Computed values

[r2SCAN+rVV10] zinc blende GaN with Mg on 16.7% of the cation sites and Sn on 16.7% of the cation sites, stress-free, one quasi-random Ga32Mg8Sn8N48 cell (remark: not checked against measurements): total energy difference with respect to the wurtzite phase = 3.5 meV per formula unit